First-principles data

r2SCAN+U gives Cu3PO4F3 (R3) a ΔE_hull of 140 meV per atom and a ρ_calc of 3.59 g cm⁻³.

r²SCAN gives In6PtCa (P4/mmm) a worst-axis ρ0λ of 20.6 ×10⁻¹⁶ Ω m².

r²SCAN gives Ba2Zn3Ge (Fmmm) a Ba 5p PDOS per atom integrated over occupied states of 6.0, a DOS-weighted average of E − EF over occupied Ba 5p states of -13.90 eV, a Zn 3d PDOS per atom integrated over occupied states of 10, a DOS-weighted average of E − EF over occupied Zn 3d states of -7.42 eV, a Ge 4s PDOS per atom integrated over occupied states of 1.8 and a DOS-weighted average of E − EF over occupied Ge 4s states of -8.05 eV.

r²SCAN predicts that NaMn(CN)3 (R-3) has a ΔHf of -0.14 eV/atom.

r2SCAN+rVV10 gives BiGa2As (P-4m2) a shear modulus μ of 32.9 GPa, a Young's modulus E of 82.6 GPa, a Poisson's coefficient ν of 0.26, a ρ_calc of 6.57 g cm⁻³, an inverse volume compressibility of 56.5 GPa and a universal elastic anisotropy index of 0.39.

r²SCAN predicts that Nb2VFe (P4/mmm) has a reflectivity for light of wavelength 450 nm of 57 %, a reflectivity for light of wavelength 550 nm of 63 %, a reflectivity for light of wavelength 633 nm of 63 % and a reflectivity for light of wavelength 650 nm of 63 %.

r²SCAN gives ZnCuV (Cmme) an unscreened Drude plasma energy of 5.90 eV, an unscreened plasma energy (minimum over polarisation directions) of 4.34 eV, a lowest plasmon energy of 13.09 eV, a −ε1/ε2 at 633 nm of 0.09, an opaque-surface solar absorptance α_sol of 33 % and a T_lum (film thickness 10 nm) of 18 %.

r²SCAN gives In3Ru2NiSc3 (P-62m) an avg. Bader charge (Sc) of 1.52 e, an avg. Bader charge (Ni) of -0.88 e, an avg. Bader charge (Ru) of -1.60 e and an avg. Bader charge (In) of -0.16 e.

r²SCAN gives SnRh3Hf2 (P-3m1) a position of the reflectivity dip of 520 nm and a reflectivity at the dip of 37 %.

r2SCAN+rVV10 shifted to the HSE06 gap predicts that Sr2HgSbP (Cmc21) has a refractive index n (λ → ∞) of 3.44, a clamped-ion dielectric permittivity ε(∞) of 11.8, a n at 589 nm of 3.90, a long-wavelength Δn of 0.401, a birefringence Δn at 589 nm of 0.578 and an optical absorption edge at 1 μm⁻¹ (direct transitions only) of 0.67 eV.

r²SCAN predicts that Sc3S4 (Cmmm) has a compression modulus of 78 GPa.

r²SCAN predicts that CuNiAs2 (P-3m1) has an average QTAIM atomic volume of Ni of 11.0 Å^3, an average QTAIM atomic volume of Cu of 12.0 Å^3 and an average QTAIM atomic volume of As of 18.6 Å^3.

r²SCAN gives Pt3IrLa4 (Pmm2) a second-order elastic constant C11 of 125 GPa, a second-order elastic constant C12 of 82.4 GPa, a second-order elastic constant C13 of 63.7 GPa, a second-order elastic constant C22 of 116 GPa, a second-order elastic constant C23 of 86.9 GPa and a second-order elastic constant C33 of 120 GPa.

r2SCAN+U gives PaCrCd4O8 (R3m) a ΔE_hull of 225 meV per atom, a ρ_calc of 7.28 g cm⁻³ and a formation energy with SOC of -1.982 eV/atom.

r2SCAN+U gives Ba2FeO4 (Pnma) a shortest Fe–O distance of 1.77 Å and a shortest Ba–O distance of 2.63 Å.

r2SCAN+U predicts that VAlCa2O5 (Cm) has a shear modulus μ of 75.3 GPa, a Young's modulus E of 192 GPa, a Poisson's coefficient ν of 0.28, a ρ_calc of 3.67 g cm⁻³, an inverse volume compressibility of 143 GPa and a universal elastic anisotropy index of 0.12.